DFT results

ZnTi$_{2}$Ge$_{3}$, thin (110)-oriented layer, about 8 Å thick (on the ordered crystal's own axes), with Mn for the outermost Ti
functional: HSE06
theoretical energy band gap: 0.00 eV

AlZn$_{2}$Y$_{2}$ (space group P4/mbm), (100) surface, 6.9 Å film
functional: HSE06
theoretical energy band gap: 0.00 eV

Ni$_{5}$Si, thin (010)-oriented layer, about 11 Å thick
functional: HSE12s
theoretical energy band gap: 0.00 eV

Ti3C2O (space group C2/m), (010) surface, 13.6 Å film
functional: r2SCAN+D3(BJ)-ATM
theoretical energy band gap: 0.00 eV

Pt$_{3}$Ge$_{2}$Si$_{2}$ (space group C2/m), (001) surface, 10.0 Å film
functional: PBEsol
theoretical energy band gap: 0.00 eV

AuMnO$_{3}$ (space group P2$_{1}$/m), (100) surface, 17.8 Å film
functional: HSE06
remark: not the ground state
theoretical energy band gap: 0.15 eV

TiHfTe$_{4}$ (space group Imma)
functional: r²SCAN
theoretical energy band gap: 0.00 eV

Mn2Fe3Ge3 (space group R-3m)
functional: PBEsol
remark: doubtful
theoretical energy band gap: 0.00 eV

Ga$_{2}$Mg (space group I4/mmm)
functional: r2SCAN+SOC
theoretical energy band gap: 0.00 eV

CrW$_{3}$V$_{4}$ (space group P4/mmm), (110) surface, 8.5 Å film
functional: HSE06
theoretical energy band gap: 0.00 eV

Ni$_{5}$Ir$_{4}$ (space group I4/mmm)
functional: r2SCAN+rVV10
theoretical energy band gap: 0.00 eV

Au$_{2}$Pd$_{2}$Mo (space group P$\bar{3}$m1)
functional: HSE12s
theoretical energy band gap: 0.00 eV

Cu$_{5}$Mg (space group C2/m), (100) surface, 11.6 Å film
functional: HSE06
theoretical energy band gap: 0.00 eV

NbPtSi2 (space group P4/nmm)
functional: PBEsol+DMFT
theoretical energy band gap: 0.00 eV

HgZnGe$_{2}$P$_{2}$As$_{2}$ (space group P1)
functional: LC-ωPBE
theoretical energy band gap: 5.37 eV

PtSbAs (space group P2$_{1}$/c), (010) surface, 9.4 Å film
functional: PBEsol
theoretical energy band gap: 0.00 eV

Zr2Co3Al (space group P63/mmc), (10-10) surface, 4.4 Å film
functional: HSE06
theoretical energy band gap: 0.00 eV

CdBa$_{2}$P$_{2}$ (space group Cmc2$_{1}$), (100) surface, 8.9 Å film
functional: PBEsol
theoretical energy band gap: 0.69 eV

Co$_{6}$Mn$_{5}$Ge (space group Immm)
functional: PBEsol
theoretical energy band gap: 0.00 eV

Zn$_{4}$N$_{2}$HF (space group F222)
functional: r2SCANh
theoretical energy band gap: 2.68 eV

TlHgYMg (space group Imm2)
functional: MVS
theoretical energy band gap: 0.00 eV

Sn$_{4}$AgRh$_{2}$ (space group R$\bar{3}$m), (10$\bar{1}$1) surface, 10.9 Å film
functional: HSE06
theoretical energy band gap: 0.00 eV

Ir$_{5}$WTi$_{6}$ (space group Cmmm), (010) surface, 12.9 Å film
functional: PBEsol
theoretical energy band gap: 0.00 eV

U$_{3}$HfN$_{4}$ (space group Pm$\bar{3}$m)
functional: HISS
theoretical energy band gap: 0.00 eV

Zn$_{2}$Au$_{2}$Mg$_{3}$ (space group Cmmm), (100) surface, 10.1 Å film
functional: PBEsol
theoretical energy band gap: 0.00 eV

BaH$_{4}$O$_{2}$Br$_{2}$ (space group C2/c)
functional: r2SCAN-L
theoretical energy band gap: 4.80 eV

Cu$_{2}$Ni$_{4}$Co (space group C2/m)
functional: HSE06
remark: doubtful: the cell isn't fully relaxed
theoretical energy band gap: 0.00 eV

Mo$_{2}$WO$_{8}$ (space group P$\bar{3}$m1), two-dimensional (2D) nanosheet, 1 layer
functional: HSE06
theoretical energy band gap: 0.00 eV

ilmenite-type SnMgO$_{3}$
functional: PBEsol
theoretical energy band gap: 2.71 eV
measured: SnMgO3 (phase not stated): optical gap = 3.38 eV (film, direct allowed, spray-deposited from 1:1 Mg:Sn solution, annealed at 500 C, Tauc plot)

Sb$_{2}$Te$_{3}$ (space group C2/m)
functional: rev-vdW-DF2
theoretical energy band gap: 0.00 eV
measured: Sb2Te3 (phase not stated): band gap = 0.3 eV (approximate value, p-type)

CuY$_{2}$Ca (space group P4/mmm), (110) surface, 7.4 Å film
functional: HSEsol+SOC
theoretical energy band gap: 0.00 eV

AlGa$_{5}$Sb$_{4}$As$_{2}$ (space group P1)
functional: PBEsol
theoretical energy band gap: 0.00 eV